Simulation summary

| Compound | System | Method | Remark | ΔΦBn (top interface, vs. stoichiometric interface) [eV] |
|---|---|---|---|---|
| a shorted capacitor of polar (Pca21) Hf0.5Zr0.5O2 (001) between Mo(110) electrodes | 8 cation planes thick, ordered alloy, bcc Mo strained to fit the film, abrupt single-domain model, polarization counted from cubic fluorite, with Y in place of all the outermost cations and 1/2 O removed for each outermost cation at its top interface, polarized toward the top interface | RPBE on r2SCAN+rVV10 geometries | not checked against measurements | -0.48 |
| short-circuited W(110)/Hf0.5Zr0.5O2(001)/W(110) capacitor with a polar Pca2_1 film | single-domain ordered alloy 8 cation planes thick, atomically sharp interfaces, body-centered cubic tungsten strained to the film, top contact with yttrium replacing every outermost cation and 1/2 oxygen removed per replaced cation, polarization measured from cubic fluorite and directed toward that contact | r2SCAN+rVV10 | not checked against measurements | -0.89 |